Simulation summary

crystal	space group	functional	arithmetic mean of the Voigt and Reuss shear moduli [GPa]	Hill-averaged Young's modulus [GPa]	elastic constant C11 [GPa]	elastic constant C12 [GPa]	elastic constant C13 [GPa]	elastic constant C33 [GPa]
tetragonal Cs3Au2I	P4/mmm	SevenNet-0 (machine-learned potential)	4.28	11.06	20.30	3.10	3.92	16.97
tetragonal GaAl2PAs2	I-4m2	GFN1-xTB (tight binding)	32.37	83.26	115.7	30.09	50.25	91.37